First-principles data

| crystal | space group | system | theory | remark | calculated electronic band gap [eV] | experiment |
|---|---|---|---|---|---|---|
| Ag8Pd | P-3m1 | - | HSE06 | - | 0.00 | - |
| rhombohedral Bi | R-3m | -0.75% uniaxial strain along [11-20] | MGGAC | - | 0.00 | unstrained Bi (R-3m): smallest direct gap = 0.01 eV (0 K, L-point gap of a semimetal, indirect band overlap) |
| Ga2Al4P3Sb3 | P-4m2 | -1.2% biaxial strain in the (001) plane | HSE12s | - | 1.08 | - |
| CaLaLiSSe<sub>2</sub> | Cmcm, no. 63 | - | HSE06 | - | 2.37 | - |
| W<sub>3</sub>C<sub>2</sub> | Cmcm, no. 63 | - | HISS | - | 0.00 | - |
| CoPdNi<sub>4</sub> | C2/m, no. 12 | +1.5% uniaxial strain along [100] | HSE06 | - | 0.00 | - |
| C<sub>7</sub>H<sub>6</sub>ClNO<sub>2</sub> | P-1, no. 2 | at 6 GPa | r²SCAN+D3(BJ) | doubtful: the cell isn't fully relaxed | 3.39 | - |
| Cd<sub>4</sub>ZnSeTe<sub>4</sub> | Cm, no. 8 | - | MS-PBEl | - | 0.93 | - |
| Sc<sub>2</sub>Mn<sub>4</sub>SiGeC<sub>2</sub> | Amm2, no. 38 | +6.75% shear strain between [100] and [001] | PBEsol | - | 0.00 | - |
| SC16 GaAs | - | +1% uniaxial strain along [110] | HISS | - | 0.29 | unstrained GaAs (phase not stated): band gap = 1.43 eV (E0 gap) |
| Ni5GaP | P4/mmm | +1% biaxial strain in the (100) plane | r2SCAN | - | 0.00 | - |
| InGa<sub>3</sub>Al<sub>2</sub>N<sub>6</sub> | R3, no. 146 | -1% biaxial strain in the (11-20) plane | PBEsol+D3 | - | 2.11 | - |
| WMo<sub>2</sub>Te<sub>6</sub> | C2/m, no. 12 | +1.2% biaxial strain in the (001) plane | rVV10 | - | 0.00 | - |
| NbWMoSe6 | Cm | -2% biaxial strain in the (010) plane | HSE06+D3(BJ) | - | 0.00 | - |
| Cu2MnCl4 | I-4 | - | sX-LDA | - | 3.62 | - |
| BeAg2SnSe4 | I-42m | +2% biaxial strain in the (001) plane, other dimensions held | r2SCAN | doubtful: the gap is so narrow that the bands may be crossed or inverted | 0.10 | - |
| MoCr<sub>2</sub>Ge | Ama2, no. 40 | -3% biaxial strain in the (010) plane | PBEsol | - | 0.00 | - |
| Mg<sub>4</sub>InSe<sub>5</sub> | I4/mmm, no. 139 | - | BLYP | - | 0.00 | - |
| NbMnAs | P-62m, no. 189 | - | r2SCAN | not the ground state | 0.00 | - |
| GaSeCl | Pmmn | - | r²SCAN+D3(BJ) | - | 0.69 | - |
| Ag<sub>2</sub>CdGeS<sub>4</sub> | I-42m, no. 121 | - | PBEsol | - | 0.40 | Ag2CdGeS4 (orthorhombic): band gap = 2.32 eV |
| MgPb<sub>4</sub>S<sub>3</sub>Se<sub>2</sub> | I4/mmm, no. 139 | - | PBEsol | - | 0.69 | - |
| Co<sub>5</sub>CuAl<sub>4</sub> | P4/mmm, no. 123 | on the lattice of Ir5CuAl4 | PBEsol+SOC | - | 0.00 | - |
| Ca2NiN2 | I4/mmm | +2.4% shear strain between [001] and [110] | HSE06 | - | 2.47 | - |